{"formula": "Ni2B", "sg": "I4/mcm, tetragonal", "case": "+1.2% uniaxial strain along [001]", "xc": "PET-OMAD-S (machine-learned potential)", "strain-induced change in total energy [meV/atom]": 1.003, "σ (uniaxial, tension positive) [GPa]": 3.146}